Q: What does DFT (PBE) give for Sn8S2Se3Te3 (Pmm2, orthorhombic)?
A: The longest distance from Te to its first shell of neighbours is 3.352 Å.